DFT results

Calculations on NiPt3O8 [P-3m1] with r2SCAN+rVV10 (remark: doubtful: it includes the strain energy of another functional's geometry) yield a mixing energy relative to NiO2 and PtO2 in the P-3m1 structure of 21.07 meV/atom.